First-principles data

compound	case	method	remark	result
the reaction hfac* + O* → CF3C(O)CC(CF3)O* + OH* on Cu(111)	hfac: hexafluoroacetylacetonate	optB88-vdW//rev-vdW-DF2	not checked against measurements	reaction energy (each species adsorbed separately) -0.12 eV
reaction Ru(CH3NC(CH2)NCH3)(Me-amd)(CO)2* → Ru(Me-amd)(CO)2* + CH3NC(CH2)NCH3* on Ru(10-11)	Me-amd: N,N'-dimethylacetamidinate	r2SCAN+rVV10//rev-vdW-DF2	this method puts whole depositions too far uphill	reaction energy (each species adsorbed separately) -0.78 eV
CO2* dissociation to CO* + O* at the (321) surface of molybdenum	-	RPBE//rev-vdW-DF2	not checked against measurements	reaction energy (each species adsorbed separately) -1.24 eV
NH2/NH-terminated amorphous Si3N4 (4.3 NH2/nm², 4.3 NH/nm²)	reaction N-H* + MoO2Cl2 → N-MoO2Cl* + HCl at a full inhibitor layer of benzotriazole (bound by benzotriazole + NH2* → C6H4N3* + NH3; 3.4 per nm²), 1.16 nm² surface unit cell	r2SCAN+rVV10	not checked against measurements; its edge-sharing tetrahedra may be unusually reactive; one patch of a glass that a learned potential made; other bonds change too; the slab has a lower form	reaction energy (from the separated reactants to the separated products) 0.46 eV
OH-terminated amorphous Al2O3 (7.2 OH nm⁻²)	reaction PH2(tBu) → C4H10P* + H* (by P-H scission, with the H going to the surface's O; PH2(tBu) = (tert-butyl)phosphine), 1.11 nm² surface unit cell	HSE06-D3(BJ)//r2SCAN+rVV10	not checked against measurements; one patch of a glass that a learned potential made; the slab has a lower form	reaction energy (from the separated reactants to the adsorbed products) 0.09 eV
elementary step SiI2CH2CHCH2* → CH2CHCH2* + SiI2* on Ni-terminated δ-phase Ni2Si(100) (b < a < c setting)	-	RPBE//rev-vdW-DF2	not checked against measurements; a bond is so stretched that an adsorbate may be little more than its pieces	reaction energy (each species adsorbed separately) 0.27 eV
SiH3I(a) → SiH2I(a) + H(a) on the Si-terminated (112) face of the tetragonal polymorph of WSi2	-	r2SCAN+rVV10//rev-vdW-DF2	not checked against measurements	reaction energy (each species adsorbed separately) -1.32 eV
a-Zr2Al2O7	reaction Zr-O + HF → Zr-F + H-O of one molecule with one Zr-O bond, averaged over 2 representative bonds	r2SCAN+rVV10	this method missed its lab check on reaction energies; a learned potential made the glass; the search is unsure in glasses with a metal; many such bonds gave no path; at some sites the attacked bond doesn't fully break	reaction energy (from the free gas and the empty glass, negative if favourable) 0.16 eV
hfac* + H2O2* → Hhfac* + OOH* on Ir(111)	Hhfac: hexafluoroacetylacetone (enol), hfac: hexafluoroacetylacetonate	RPBE//rev-vdW-DF2	not checked against measurements	reaction energy (each species adsorbed separately) -0.07 eV
reaction C2H5* → CH3* + CH2* on Si-terminated PtSi(011) (axes b < a < c)	-	optB88-vdW//rev-vdW-DF2	not checked against measurements	reaction energy (each species adsorbed separately) 0.36 eV
organosilicate glass (SiCOH) with CH3/Si = 1/3 (Si30C10O55H30 model)	reaction Si-CH3 + NH3 → Si-NH2 + CH4 of one molecule with one Si-CH3 bond, 1.83 Å bond selected for a low-energy activated complex, first shell of 3 O and 1 C for the attacked Si, 3 H and 1 Si for the leaving C, Si–C–neighbor angles 110°, 111°, 112°	r2SCAN+rVV10	this method missed its lab check on reaction energies; the glass is a bond-switching model	reaction energy (from the free gas and the empty glass, with the by-product removed to the gas, negative if favourable) -0.80 eV
amorphous HfO2 with 6.7 OH per nm²	reaction [C6H5S]* + Hf(NMe2)4 → NMe2* + [C6H5S]Hf(NMe2)3 (Hf(NMe2)4 = tetrakis(dimethylamido)hafnium) at a full inhibitor layer of benzenethiol (bound by PhSH + OH* → C6H5S* + H2O; 4.2 per nm²), less one molecule per cell,, 1.19 nm² cell	HSE06-D3(BJ)//r2SCAN+rVV10	not checked against measurements; one patch of a glass that a learned potential made	reaction energy (from the separated reactants to the adsorbed products) -0.73 eV
reaction Ti(CH3)Cl3* + Al* → Ti(CH3)Cl2* + AlCl* on Al-terminated γ-TiAl(110)	-	rev-vdW-DF2	this method puts whole depositions too far uphill	reaction energy (each species adsorbed separately) -0.36 eV
dissociation step *CHCHC → *CHC + *CH on the (111) facet of Ni	-	optB88-vdW//rev-vdW-DF2	not checked against measurements	reaction energy (each species adsorbed separately) -0.04 eV
amorphous TiO2 with 4.1 OH per nm²	reaction [C4H9O3P]H* + MoO2Cl2 → [C4H9O3P]MoO2Cl* + HCl at a full inhibitor layer of butylphosphonic acid (bound by BuPO3H2 + OH* → PC4H10O3* + H2O; 3.4 per nm²), 1.46 nm² cell	r2SCAN+rVV10	not checked against measurements; a chelated product may be lower; one patch of a glass that a learned potential made; the separated products may be too high	reaction energy (from the separated reactants to the separated products) 0.40 eV
methyl-functionalized amorphous SiO2 (model of SiOCH) with 2.8 Si-CH3/nm² and 1.4 OH/nm²	reaction O-H* + Mo(NtBu)2(NMe2)2 → O-Mo(NtBu)2(NMe2)* + HNMe2 (Mo(NtBu)2(NMe2)2 = bis(tert-butylimido)bis(dimethylamido)molybdenum), 1.45 nm² surface unit cell	HSE06-D3(BJ)//r2SCAN+rVV10	not checked against measurements; one patch of a glass that a learned potential made; the slab may have a lower form	reaction energy (from the separated reactants to the adsorbed products) -1.86 eV; reaction energy (from the separated reactants to the separated products) -1.11 eV; desorption energy of the gaseous product 0.75 eV